Computed values

* Cs₃Na₃Sb₂ (space group P3m1, #156): SG4 E_form -0.33 eV/atom
* LiAlO2 (space group I-42d): GGA-PBEsol E_form -2.75 eV/atom [experiment: LiAlO2 (phase not stated): formation enthalpy = -1188.7 kJ/mol (298 K)]
* Ti₃Si₄Ge₂ (space group C2, #5): GGA-PBEsol atomic volume 14.4 Å3/atom
* Y₆Cu₄AgAu (space group I4/mmm, #139): MACE-MPA-0 (machine-learned potential) K0 71 GPa